First-principles data

crystal, system, functional, remark, result
the gas-phase oxidative addition PtCl2(CO) + SiH2Cl2 → Pt(SiH2Cl)Cl3(CO), -, ωB97X-D3(BJ), "a species has a lower, rearranged form", Si···Cl separation in the product after cleavage of this bond 3.35 angstrom; Mayer bond order (MBO) of the cleaved Si–Cl bond in the product 0.07; r(Pt–Si) for the bond formed in the product 2.40 angstrom; Mayer bond order of the product's new platinum–silicon bond 0.61; r(Pt–Cl) for the bond formed in the product 2.29 angstrom; Mayer bond order of the product's new platinum–chlorine bond 0.80
gas-phase abstraction TS connecting the reactants SiH2Cl2 + SiH3 to the products SiH2Cl + SiH3Cl, doublet reaction channel, ωB97X-D3(BJ), -, distance between the Si and Cl atoms of the bond being broken 2.30 angstrom; breaking-bond Si-Cl MBO 0.69; d(Si–Cl) of the forming bond 2.58 angstrom; Mayer bond order of the forming Si-Cl bond 0.42
the second transition state in the aqueous cleavage of the Si-Cl bond of Si(OSiH3)3-Cl (a cluster model of SiO2 with leftover Cl) by water (helped by HF), "3 further explicit waters, etchant at 1 mol/L, associative path; at this point: Si-Cl breaks and H transfer", B3LYP-D4/C-PCM, -, silicon–chlorine separation along the bond to the leaving group 2.624 angstrom; magnitude of the imaginary frequency ν‡ 48 cm⁻¹
gaseous SiCl3, -, PBE0-D3(BJ), -, "d_Si-Cl (central atom-ligand bond) 2.043 angstrom; IAO partial charge of the central Si atom 0.83 e; q_Bader(Si), central atom 2.20 e"
second transition state in the aqueous cleavage of the Si-Cl bond of Si(SiH3)3-Cl (a cluster model of silicon after a halogen's etch) by HO2⁻ (keeping its O-O bond), "3 further explicit waters, etchant at 1 mol/L, associative path; at this point: Si-Cl breaks and H transfer", B3LYP-D4/C-PCM, -, silicon–chlorine separation along the bond to the leaving group 2.866 angstrom; magnitude of the imaginary frequency ν‡ 255 cm⁻¹
gas-phase abstraction TS connecting the reactants SiCl4 + CH3 to the products SiCl3 + CH3Cl, doublet reaction channel, ωB97X-D3(BJ), -, distance between the Si and Cl atoms of the bond being broken 2.39 angstrom; breaking-bond Si-Cl MBO 0.70; d(C–Cl) of the forming bond 1.95 angstrom; Mayer bond order of the forming C-Cl bond 0.65
first-order saddle point along the gas-phase silylation pathway from RhCl(CO)2 + Si2H6 to Rh(SiH3)(CO)2 + SiH3Cl, reaction path with spin multiplicity 1, ωB97X-D3(BJ), -, d(Si–Cl) of the forming bond 2.24 angstrom; Mayer bond order of the forming Si-Cl bond 0.73
second transition state in the aqueous cleavage of the Si-Cl bond of SiCl(OH)2-Cl by water (helped by HF), "3 further explicit waters, etchant at 1 mol/L, associative path; at this point: Si-Cl breaks and 3 H transfers", B3LYP-D4/C-PCM, -, silicon–chlorine separation along the bond to the leaving group 2.718 angstrom; magnitude of the imaginary frequency ν‡ 160 cm⁻¹
WCl5 + Si(OCH3)(OSiH3)3 → W(CH3O)Cl4 + SiCl(OSiH3)3 transition state (gas phase), doublet path; second reactant: a molecular model of a methoxy group; surface modeled: silica, ωB97X-D3(BJ), -, d(Si–Cl) of the forming bond 2.35 angstrom; Mayer bond order of the forming Si-Cl bond 0.60
gaseous SiCl3I, -, PBE0-D3(BJ), -, Si–Cl distance 2.03 angstrom; Si–I distance 2.41 angstrom
product complex for the gas-phase silylation reaction SnCl2 + Si2H6 → Sn(SiH3)Cl + SiH3Cl, spin singlet, ωB97X-D3(BJ), -, r_Si–Cl (bond formed during the reaction) 2.10 angstrom; Mayer bond index of the Si-Cl bond that the reaction creates 0.96
the transition state of the gas-phase ligand exchange AlCl3 + SiH(CH3)3 → AlHCl2 + SiCl(CH3)3, singlet path, ωB97X-D3(BJ), -, d(Si–Cl) of the forming bond 2.54 angstrom; Mayer bond order of the forming Si-Cl bond 0.44
product-complex minimum on the gas-phase potential energy surface for the protolysis SiCl(CH3)3 + N2H4 → Si(CH3)3(NHNH2) + HCl, spin singlet, ωB97X-D3(BJ), -, scissile Si–Cl bond distance 3.71 angstrom; MBO of the Si–Cl bond that breaks in the reaction 0.05; scissile H–N bond distance 1.15 angstrom; MBO of the H–N bond that breaks in the reaction 0.61; r_Si–N (bond formed during the reaction) 1.83 angstrom; Mayer bond index of the Si-N bond that the reaction creates 0.91
reactant adduct in the vapor-phase ligand-exchange step ScCl3 + SiH2Cl2 → ScHCl2 + SiHCl3, spin singlet, ωB97X-D3(BJ), -, r_Si–Cl (bond formed during the reaction) 3.30 angstrom; Mayer bond index of the Si-Cl bond that the reaction creates 0.07
intermediate in the aqueous cleavage of the Si-Cl bond of Si(SiH3)3-Cl (a cluster model of silicon after a halogen's etch) by F⁻, "3 further explicit waters, etchant at 1 mol/L, associative path; at this point: adduct", B3LYP-D4/C-PCM, -, silicon–chlorine separation along the bond to the leaving group 2.722 angstrom; silicon–fluorine distance in the new bond 1.725 angstrom; angle between the newly formed bond and the leaving-group bond 180 degrees
bimolecular gas-phase abstraction step SiH3 + SiH2Cl2 → SiH3Cl + SiH2Cl, -, ωB97X-D3(BJ), -, first reactant's reacting Si–Cl bond length 2.04 angstrom; Mayer bond order in reactant 1 of the Si–Cl bond involved in the reaction 1.18; Hirshfeld partial charge on the Si atom of the first reactant 0.35 e
saddle point for the gas-phase SiCl4 + Al(CH3)3 → SiCl3CH3 + Al(CH3)2Cl ligand-exchange reaction, reaction path with spin multiplicity 1, ωB97X-D3(BJ), -, distance between the Si and Cl atoms of the bond being broken 2.13 angstrom; breaking-bond Si-Cl MBO 0.90; distance between the Al and C atoms of the bond being broken 2.04 angstrom; breaking-bond Al-C MBO 0.71; d(Si–C) of the forming bond 2.42 angstrom; Mayer bond order of the forming Si-C bond 0.47
first transition state in the aqueous cleavage of the Si-Cl bond of SiCl3-Cl by water, "3 further explicit waters, in pure water, associative path; at this point: Si-O forms", B3LYP-D4/C-PCM, -, silicon–chlorine separation along the bond to the leaving group 2.053 angstrom; magnitude of the imaginary frequency ν‡ 112 cm⁻¹; incipient Si–O bond length 2.518 angstrom; attack angle relative to the bond to the leaving group 78 degrees
the transition state of the gas-phase protolysis SiHCl3 + HCOOH → SiHCl2OCHO + HCl, singlet path, ωB97X-D3(BJ), -, distance between the Si and Cl atoms of the bond being broken 2.27 angstrom; breaking-bond Si-Cl MBO 0.81; distance between the H and O atoms of the bond being broken 1.02 angstrom; breaking-bond H-O MBO 0.80; d(Si–O) of the forming bond 1.87 angstrom; Mayer bond order of the forming Si-O bond 0.66
gas-phase TS connecting the reactants SiCl(CH3)3 and cyclo[OSiH2OSiH2] with the product Si(CH3)3(OSiH2OSiH2Cl), singlet path; second reactant: a molecular model of a siloxane ring of two Si; surface modeled: silica, ωB97X-D3(BJ), -, d(Si–Cl) of the forming bond 2.47 angstrom; Mayer bond order of the forming Si-Cl bond 0.48
homogeneous gas reaction in which SiF4 and Al(CH3)2Cl swap ligands to yield SiClF3 and Al(CH3)2F, -, ωB97X-D3(BJ), -, newly formed Si–Cl bond distance in product 1 2.00 angstrom; Mayer bond order of the first product's new silicon–chlorine bond 1.28; Si Hirshfeld charge (first product) 0.59 e; Al-F bond length in the second product (bond formed by the reaction) 1.67 angstrom; Al–F Mayer bond order in the second product (new bond) 1.06; Hirshfeld (stockholder) charge on the second product's Al atom 0.65 e
the reactant complex of the gas-phase ligand exchange WO2Cl2 + SiH3N(CH3)2 → WO2(N(CH3)2)Cl + SiH3Cl, singlet, ωB97X-D3(BJ), -, r_Si–Cl (bond formed during the reaction) 3.11 angstrom; Mayer bond index of the Si-Cl bond that the reaction creates 0.06
encounter complex of SiCl3(CH2CH2CH3) and Si(OOH)(OSiH3)3 on the gas-phase pathway to Si(OSiH3)3(OOSiCl2(CH2CH2CH3)) and HCl, singlet; second reactant: a molecular model of a hydroperoxide; surface modeled: silica, ωB97X-D3(BJ), -, scissile Si–Cl bond distance 2.05 angstrom; MBO of the Si–Cl bond that breaks in the reaction 1.13; scissile H–O bond distance 0.97 angstrom; MBO of the H–O bond that breaks in the reaction 0.95; r_Si–O (bond formed during the reaction) 3.62 angstrom; Mayer bond index of the Si-O bond that the reaction creates 0.00
the gas-phase reaction SiCl(CH3)3 + Si(NH2)4 → Si(CH3)3(NH2) + SiCl(NH2)3, second reactant: a molecular model of an amino group; surface modeled: silicon nitride, ωB97X-D3(BJ), -, first reactant's reacting Si–Cl bond length 2.08 angstrom; Mayer bond order in reactant 1 of the Si–Cl bond involved in the reaction 1.09; Hirshfeld partial charge on the Si atom of the first reactant 0.39 e; length of the reacting Si–N bond in the second reactant 1.72 angstrom; Mayer bond order in reactant 2 of the Si–N bond involved in the reaction 1.18; Hirshfeld charge on Si in the second reactant 0.46 e
intermediate in the aqueous cleavage of the Si-Cl bond of SiH(SiH3)2-Cl (a cluster model of silicon after a halogen's etch) by F⁻, "3 further explicit waters, etchant at 1 mol/L, associative path; at this point: adduct", B3LYP-D4/C-PCM, -, silicon–chlorine separation along the bond to the leaving group 2.790 angstrom; silicon–fluorine distance in the new bond 1.707 angstrom; angle between the newly formed bond and the leaving-group bond 178 degrees
first-order saddle point along the gas-phase silylation pathway from SiCl(CH3)3 + Si2H6 to CH3Si(CH3)2SiH3 + SiH3Cl, reaction path with spin multiplicity 1, ωB97X-D3(BJ), -, distance between the Si and Cl atoms of the bond being broken 2.59 angstrom; breaking-bond Si-Cl MBO 0.42; interatomic distance of the Si–Si bond undergoing cleavage 2.44 angstrom; Mayer bond order (MBO) of the Si–Si bond being broken 0.65; Si···Si distance (forming bond) 2.66 angstrom; Mayer bond index of the incipient Si–Si bond 0.42
the transition state of the gas-phase ligand exchange SiH2Cl2 + Zn(C2H5)2 → SiH2ClCH2CH3 + Zn(C2H5)Cl, singlet path, ωB97X-D3(BJ), -, distance between the Si and Cl atoms of the bond being broken 2.14 angstrom; breaking-bond Si-Cl MBO 0.93; distance between the Zn and C atoms of the bond being broken 2.11 angstrom; breaking-bond Zn-C MBO 0.52; d(Si–C) of the forming bond 2.28 angstrom; Mayer bond order of the forming Si-C bond 0.54
oxidative addition Ir(CH2CHCH2)(CO)2(g) + SiH2Cl2(g) → Ir(CH2CHCH2)(SiH2Cl)Cl(CO)2(g), -, ωB97X-D3(BJ), -, Si···Cl separation in the product after cleavage of this bond 2.92 angstrom; Mayer bond order (MBO) of the cleaved Si–Cl bond in the product 0.15; r(Ir–Si) for the bond formed in the product 2.36 angstrom; Mayer bond order of the product's new iridium–silicon bond 0.75; r(Ir–Cl) for the bond formed in the product 2.39 angstrom; Mayer bond order of the product's new iridium–chlorine bond 0.68
first-order saddle point along the gas-phase silylation pathway from SnCl2 + Si2H6 to Sn(SiH3)Cl + SiH3Cl, reaction path with spin multiplicity 1, ωB97X-D3(BJ), -, d(Si–Cl) of the forming bond 2.42 angstrom; Mayer bond order of the forming Si-Cl bond 0.54
gaseous SiCl2(OiPr)⁻, "singlet, anion of: dichloro(isopropoxo)silicon", ωB97X-D3(BJ), -, centre-to-ligand Si–Cl distance 2.247 angstrom; d(Si–O) 1.685 angstrom; bond angle ∠(Cl–Si–Cl) 95 degrees; Cl–Si–O valence angle 98 degrees
the second transition state in the aqueous cleavage of the Si-Cl bond of Si(OSiH3)(OH)2-Cl (a cluster model of SiO2 with leftover Cl) by HF2⁻, "3 further explicit waters, etchant at 1 mol/L, associative path; at this point: Si-Cl breaks", B3LYP-D4/C-PCM, -, silicon–chlorine separation along the bond to the leaving group 2.725 angstrom; magnitude of the imaginary frequency ν‡ 126 cm⁻¹
the transition state of the gas-phase silylation SiH2Cl2 + Si2Cl6 → SiH2ClSiCl3 + SiCl4, singlet path, ωB97X-D3(BJ), -, distance between the Si and Cl atoms of the bond being broken 2.23 angstrom; breaking-bond Si-Cl MBO 0.66; interatomic distance of the Si–Si bond undergoing cleavage 2.99 angstrom; Mayer bond order (MBO) of the Si–Si bond being broken 0.31; Si···Si distance (forming bond) 2.65 angstrom; Mayer bond index of the incipient Si–Si bond 0.54